Calculated properties

Ti-doped Σ7 (321)[-111] symmetric tilt grain boundary of bcc Mo, solute coverage 1.08 atoms/nm²
functional: r2SCAN
remark: this method missed its lab check; the solute's site lies off the boundary plane
segregation energy from its most stable site in bulk Mo (negative if bound) (most stable site): 0.01 eV